r²SCAN+rVV10 run on a single Mo adatom on Mo(110) with Bi in a quarter of its top layer (remark: this method missed its lab check on metal adatoms; the added element's arrangement is assumed; one such structure, met by chance) finished: ΔE_ads relative to the free atom, after incorporation into or rearrangement of the surface = -6.815 eV
r²SCAN+rVV10 run on isolated Al adatom at an Sb-alloyed B-type step edge on Al(111) (Sb in alternate edge sites) (remark: this method missed its lab check on metal adatoms; the added element's arrangement is assumed; one such structure, met by chance) finished: ΔE_ads relative to the free atom, after incorporation into or rearrangement of the surface = -4.276 eV
r²SCAN+rVV10 run on a single Ir adatom at an A step (with a square microfacet), with Bi in every second site of its edge, of Ir(111) (remark: this method missed its lab check on metal adatoms; the added element's arrangement is assumed; one such structure, met by chance) finished: ΔE_ads relative to the free atom, after incorporation into or rearrangement of the surface = -8.427 eV
PBEsol run on a single Rh adatom at a B step (with a triangular microfacet), with Cu in every second site of its edge, of Rh(111) (remark: the same calculation in r2SCAN+rVV10 missed its lab check on metal adatoms; the added element's arrangement is assumed; one such structure, met by chance) finished: ΔE_ads relative to the free atom, after incorporation into or rearrangement of the surface = -6.498 eV
PBEsol run on single Mo adatom on the Ru(0001) surface whose outermost layer is one-quarter Bi (remark: the same calculation in r2SCAN+rVV10 missed its lab check on metal adatoms; the clean slab's structure differs between functionals; the added element's arrangement is assumed; one such structure, met by chance) finished: ΔE_ads relative to the free atom, after incorporation into or rearrangement of the surface = -8.115 eV
r²SCAN+rVV10 run on a single Co adatom on bare Si(100), with buckled dimers (p(2×2)) (remark: this method missed its lab check on metal adatoms; probably depends on the cell's size; one such structure, met by chance) finished: ΔE_ads relative to the free atom, after incorporation into or rearrangement of the surface = -5.294 eV
r²SCAN+rVV10 run on a single W adatom on monolayer WS2 (remark: this method missed its lab check on metal adatoms; one such structure, met by chance) finished: ΔE_ads relative to the free atom, after incorporation into or rearrangement of the surface = -4.041 eV
RPBE run on a single Ru adatom on Co(0001) with Bi in a quarter of its top layer (remark: the same calculation in r2SCAN+rVV10 missed its lab check on metal adatoms; the added element's arrangement is assumed; one such structure, met by chance) finished: ΔE_ads relative to the free atom, after incorporation into or rearrangement of the surface = -5.681 eV
rev-vdW-DF2 run on single Ru adatom on θ-TaN(0001), with a full layer of NH in the places of the next N (remark: the same calculation in r2SCAN+rVV10 missed its lab check on metal adatoms; an idealized termination; one such structure, met by chance) finished: ΔE_ads relative to the free atom, after incorporation into or rearrangement of the surface = -4.380 eV
r²SCAN+rVV10 run on stepped Cu(100) surface with a single Mo adatom at a close-packed step (remark: this method missed its lab check on metal adatoms; one such structure, met by chance) finished: ΔE_ads relative to the free atom, after incorporation into or rearrangement of the surface = -3.580 eV